Ga2AlN3 (P3m1, trigonal) by MACE-MPA-0+D3(BJ) (machine-learned potential) → shear modulus (VRH average) 102.1 GPa, E_VRH 255.6 GPa, C11 342.1 GPa, C12 101.8 GPa, C13 68.06 GPa, C33 384.6 GPa
VSnPtSe6 (P3m1, trigonal), +2% biaxial strain in the (0001) plane by rev-vdW-DF2 → average DOS within approximately ±0.2 eV of the Fermi level 0.427 states/eV per atom, spin polarization ratio near the Fermi energy 72.45 %, largest local spin magnetic moment μ_spin 1.516 μB, E_strain 6.597 meV per atom, average in-plane stress (σ_xx + σ_yy)/2 (tensile > 0) 2.293 GPa
Pt6TaGeSi (P-6) by PBEsol → average DOS within approximately ±0.2 eV of the Fermi level 0.327 states/eV per atom
IrCoNi2Si4 (Pm), +3% biaxial strain in the (001) plane, other dimensions held by MACE-MPA-0 (machine-learned potential) → E_strain 25.80 meV per atom, average in-plane stress (σ_xx + σ_yy)/2 (tensile > 0) 10.02 GPa
ordered AlP0.5Sb0.5 (P-4m2, tetragonal), Pm order with 67% unlike pairs by PBEsol → average volume per atom 24.6 Å³/atom
AgCu2Sn (P-6m2, hexagonal), +0.8% biaxial strain in the (0001) plane by LDA → average DOS within approximately ±0.2 eV of the Fermi level 0.416 states/eV per atom, average v_F 9.243 10⁵ m/s, E_strain 1.289 meV per atom, average in-plane stress (σ_xx + σ_yy)/2 (tensile > 0) 1.263 GPa
ordered PbW0.5Mo0.5O4 (I-4, tetragonal), -1.5% biaxial strain in the (100) plane by PBE → computed band gap E_g 2.90 eV
InBi (indium bismuthide) (P63mc, hexagonal), on the lattice of InSb by PET-OMat-S (machine-learned potential) (remark: without LO-TO splitting) → highest optical phonon frequency at Γ 156 1/cm
TiIrPd2Si4 (Pm, monoclinic), +1% biaxial strain in the (001) plane by PBEsol → unit-cell parameter a 5.243 Å, lattice parameter b 3.911 Å, unit cell dimension c 6.087 Å, ρ 8.247 g cm⁻³, average distance from each atom to its closest neighbor 2.468 Å, distance from titanium to the closest atom in its first coordination shell 2.521 Å
Co3NiSi8 (C2/m), +3% biaxial strain in the (100) plane by RPBE → computed band gap E_g 0.00 eV
ZrPtSi (F-43m, cubic), on the lattice of TiPtSi by PBEsol → shear modulus (VRH average) 80.29 GPa, E_VRH 218.8 GPa, C11 352.9 GPa, C12 221.6 GPa, C44 91.88 GPa
HgS (mercury sulfide) (P63mc, hexagonal), +1.5% biaxial strain in the (0001) plane by PBEsol → frequency of the lowest Γ-point optical mode (negative values denote imaginary frequencies) 22.50 1/cm
ordered MoS1.25Se0.75 (P3m1, trigonal), -2.4% biaxial strain in the (0001) plane by PET-OMat-S+D3(BJ) (machine-learned potential) → E_strain 16.59 meV per atom, average in-plane stress (σ_xx + σ_yy)/2 (tensile > 0) -6.254 GPa
ordered PtS0.5Se0.5Te (Pm, monoclinic), +1% biaxial strain in the (001) plane by rev-vdW-DF2 → average volume per atom 22.2 Å³/atom
Ta3Ge2Si (P-3m1, trigonal) by PET-OMAD-S (machine-learned potential) → bulk modulus B_0 156 GPa
NaLaW2O8 (sodium lanthanum tungstate) (I-4, tetragonal), +1% uniaxial strain along [001] by PBE → average volume per atom 14.4 Å³/atom
SiPd (P63/mmc, hexagonal) by PBEsol → average DOS within approximately ±0.2 eV of the Fermi level 0.463 states/eV per atom, shear modulus (VRH average) 32.54 GPa, E_VRH 91.64 GPa, C11 180.5 GPa, C12 164.2 GPa, C13 137.9 GPa
HfMoCN (P3m1, trigonal), -2.4% biaxial strain in the (0001) plane by r2SCAN → average volume per atom 11.3 Å³/atom
ordered W0.5Mo0.5S2, isolated sheet by HSE06 → computed minimum direct band gap 2.229 eV
GaVC2 (P3m1, trigonal) by PET-OMat-S (machine-learned potential) → shear modulus (VRH average) 51.76 GPa, E_VRH 139.8 GPa, C11 255.7 GPa, C12 142.4 GPa, C13 98.77 GPa, C33 222.4 GPa
MnSnTa2O8 (C2/m, monoclinic), spins alternating (010) planes by LDA+U → largest local spin magnetic moment μ_spin 4.467 μB
ordered Zr0.4Ti0.6N (C2/m, monoclinic) by PBE → distance from zirconium to the closest atom in its first coordination shell 2.200 Å, maximum first-shell bond length around zirconium 2.302 Å
HfS2, sheet, +0.75% biaxial strain in its plane by PBEsol (remark: without LO-TO splitting) → highest optical phonon frequency at Γ 320 1/cm
Sr2SnZrO6 (Amm2, orthorhombic), at 8 GPa by vdW-DF-C09 (remark: doubtful) → hole effective mass (harmonic mean over directions) 1.270 mₑ